DFT results

Calculations on orthorhombic FeNb2Ta3(010) surface (Cmmm, no. 65) (t_film = 13.5 Å) with r2SCAN+rVV10 (remark: doubtful: it includes the strain energy of another functional's geometry) yield a surface energy of 2.78 J/m².
Calculations on trigonal Fe2Si (P-3m1, no. 164) with HISS yield a density of states within about 0.4 eV of the Fermi level of 0.304 states/eV per atom, a spin polarisation near the Fermi level of -31.43 % and a largest spin moment on one atom of 3.063 μB.
With PBEsol, we obtain for a Pt_{Ag} center in monoclinic AgAuLa6 (C2/m, no. 12) (substitution level 1/4) a density of states within about 0.4 eV of the Fermi level of 1.183 states/eV per atom.
With r2SCAN, we obtain for tetragonal Zr4H3F (I-42m, no. 121) a density of 5.787 g/cm³, a mean distance to the nearest neighbour of 2.050 Å, a lattice constant a of 4.695 Å, a lattice constant c of 10.07 Å, a mean distance from H to its 4 nearest neighbours of 2.058 Å and a mean distance from F to its 4 nearest neighbours of 2.165 Å.
Calculations on an Ir_{i}[0] center in tetragonal Ir4TiLa2Ge3 (P-4m2, no. 115) (simulation box of 30 atoms) with AM05 yield a density of states within about 0.4 eV of the Fermi level of 0.553 states/eV per atom.
With PBEsol, we obtain for monoclinic Al6PtCo (Cm, no. 8) a density of states within about 0.4 eV of the Fermi level of 0.594 states/eV per atom, a spin polarisation near the Fermi level of -22.83 % and a largest spin moment on one atom of 0.939 μB.
Calculations on a V_{N}[0] center (site 8 of 8) in trigonal Al3Ga4InN8 (P3m1, no. 156) (simulation box of 48 atoms) with HSE06 yield a calculated widest gap near the Fermi level of 2.218 eV and a calculated gap between filled and empty levels of 0.000 eV.
With HSE06, we obtain for a Co_{W} center in D019 Ir3W (substitution level 1/6) a substitution energy of 0.87 eV.
Calculations on Sr2Ni2SbAsN (P1) with r2SCAN yield a density of states within about 0.4 eV of the Fermi level of 0.567 states/eV per atom and an energy of mixing from Sr2Ni2As2N and Sr2Ni2Sb2N in the C2/m structure of 18.15 meV/atom.
With HSE06, we obtain for the (100) surface of Zr2Ni2Sn (P42/mnm) (10.5 Å film) a calculated band gap of 0.00 eV.
With PET-MAD-S 1.6+D3(BJ) (machine-learned potential), we obtain for Rb2PdCl3I (Amm2) a shear modulus (Hill average) of 8.65 GPa, a Young's modulus (Hill average) of 21.53 GPa, a Poisson's ratio (Hill average) of 0.244, a longitudinal speed of sound in a polycrystal of 2.661 km/s, a transverse speed of sound in a polycrystal of 1.547 km/s and an elastic Debye temperature of 158.5 K.
Calculations on a neutral Cr-on-Li antisite in a sheet of LiCrBr4 (36-atom cell, from the pure elements) with optPBE-vdW (remark: doubtful: it includes the strain energy of another functional's geometry) yield a formation energy of 2.21 eV.
With r2SCAN, we obtain for cubic ZnCuHfMg(110) surface (F-43m, no. 216) (t_film = 9.0 Å) a density of states within about 0.2 eV of the Fermi level of 0.479 states/eV per atom.
With AM05, we obtain for a Zn_{Au} center (next to 3 Au and 4 In) in trigonal Bi3In4Au3 (P3m1, no. 156) (substitution level 1/9) a density of states within about 0.4 eV of the Fermi level of 0.413 states/eV per atom.
With PBEsol, we obtain for a Mn_{Ni} center in tetragonal InNi2O4 (I41/amd, no. 141) (substitution level 1/8) a substitution energy of -2.43 eV.
With HSE06, we obtain for trigonal Sn2CaTe3(11-20) surface (P-3m1, no. 164) (t_film = 11.1 Å) a calculated smallest direct gap of 0.772 eV.
Calculations on a freestanding sheet of monoclinic LiH2N (C2/c, no. 15) (1L nanosheet) with optB88-vdW yield an ionization energy of 4.59 eV.
With PBEsol, we obtain for tetragonal LaCaS2 (P4/mmm, no. 123) a volume of 23.6 Å³ per atom.
Calculations on cubic IrV2Ti (F-43m, no. 216) with MS-B86bl yield a density of states within about 0.2 eV of the Fermi level of 0.760 states/eV per atom and a mean Fermi velocity of 3.701 10⁵ m/s.
With vdW-DF-cx, we obtain for a P_{Te} center (site 5 of 5) in monoclinic La2Te5 (P21/m, no. 11) (substitution level 1/20) a density of states within about 0.4 eV of the Fermi level of 0.246 states/eV per atom.
Calculations on a Mo_{W} center (site 1 of 3) in trigonal W3TaSe7Te (P3m1, no. 156) (doped with 16.7% molybdenum) with rVV10 (remark: doubtful: the cells may be in different spin or electronic states, so their differences needn't come from the stated change) yield a density of states within about 0.4 eV of the Fermi level of 0.260 states/eV per atom.
With PBEsol, we obtain for MgScS2 (R-3m) a volume of 17.2 Å³ per atom.
With MACE-MPA-0 (machine-learned potential), we obtain for Ti3TaIn2 (P-3m1) a lowest optical phonon at the zone centre (negative if imaginary) of 74.96 cm⁻¹.
With PBEsol, we obtain for tetragonal Co2NdP2(100) surface (I4/mmm, no. 139) (t_film = 7.6 Å) a surface energy of 1.54 J/m².
With rVV10, we obtain for a Cd_{In} center (site 3 of 3) in triclinic ordered In0.75Ga0.25Se (P-1, no. 2) (substitution level 1/12) (remark: doubtful: the moment doesn't fit the electron count, so bands are partly filled on this k-mesh) a net spin moment of the cell of 0.522 μB and a largest spin moment on one atom of 0.034 μB.
With r2SCAN+SOC, we obtain for a V_{Ge}[0] center in tetragonal Al7Ba2Ge (P-4m2, no. 115) (simulation box of 40 atoms) a density of states within about 0.4 eV of the Fermi level of 0.277 states/eV per atom.
With HSE06, we obtain for a Pt_{Pd} center (site 1 of 2) in tetragonal Pd3Rh (I4/mmm, no. 139) (substitution level 1/24) (remark: doubtful: it includes the strain energy of another functional's geometry) a substitution energy of -0.10 eV.
With PBEsol, we obtain for tetragonal AlZnY4 (P4/mmm, no. 123) a density of states within about 0.2 eV of the Fermi level of 1.194 states/eV per atom.
Calculations on Ge substituting for Ga in La2Ag3GaAl4 (P-4m2) (1 in 4) with r2SCAN yield a lattice constant a of 4.416 Å, a lattice constant c of 10.82 Å, a mean distance from the doped site to its 4 nearest neighbours of 2.645 Å and a change in volume per atom of -0.067 %.
Calculations on the (11-20) surface of Nb2WTiC4 (R3m) (7.7 Å film) with PET-OMAD-S (machine-learned potential) yield a surface energy of 3.19 J/m².
Calculations on monoclinic PtSnVSe6 (Cm, no. 8) with r2SCAN+D3(BJ) yield a magnetic moment of 0.15 μB per atom.
With r2SCAN, we obtain for a Mo_{Hf} center (site 3 of 5) in trigonal ZrHf5C3N3 (P3m1, no. 156) (substitution level 1/15) a lattice constant a of 3.244 Å, a lattice constant c of 15.86 Å, a mean distance from the doped site to its 6 nearest neighbours of 2.311 Å and a change in volume per atom of -0.948 %.